DFT results

Ga3AlAs2Sb2 [Pmm2], neutral As-on-Ga antisite (site 3 of 3), 32-atom cell, from the pure elements | PBEsol+D3 (remark: doubtful: it includes the strain energy of another functional's geometry) | E_form: 1.39 eV